DFT results

compound	space group	system	theory	remark	result
SnTe5 (tin telluride)	-	(100) thin film, film thickness ~11 Å	PBEsol+SOC	doubtful	density of states within about 0.2 eV of the Fermi level 0.532 states/eV per atom
intermetallic Mg2RuIn	P6_3/mmc, No. 194	(0001) slab, slab thickness = 16.7 Å	r2SCAN meta-GGA	-	density of states within about 0.2 eV of the Fermi level 0.557 states/eV per atom
intermetallic Hf4ZnGa	P4/mcc, No. 124	(101) slab, slab thickness = 6.1 Å	r2SCAN meta-GGA	-	density of states within about 0.2 eV of the Fermi level 0.934 states/eV per atom
NiPS	P21/c	(001) surface, 10.9 Å film	DFT (PBEsol)	-	density of states within about 0.2 eV of the Fermi level 0.476 states/eV per atom
intermetallic BaMg2Au	-	(001) thin film, film thickness ~13 Å, plane indexed on the ordered lattice, Cd replacing the outermost Mg atoms	DFT (PBEsol)	-	density of states within about 0.2 eV of the Fermi level 0.634 states/eV per atom
intermetallic W6Ni7	R-3m, No. 166	(10-11) slab, slab thickness = 8.0 Å	r2SCAN+rVV10	-	density of states within about 0.2 eV of the Fermi level 1.031 states/eV per atom
intermetallic CoIn2	Fddd, No. 70	(010) slab, slab thickness = 7.0 Å	HSEsol	-	density of states within about 0.2 eV of the Fermi level 0.238 states/eV per atom; spin polarisation near the Fermi level 13.58 %; largest spin moment on one atom 1.779 μB
SrLa5In6	Immm	(100) surface, 8.3 Å film	DFT (PBEsol)	-	density of states within about 0.2 eV of the Fermi level 1.292 states/eV per atom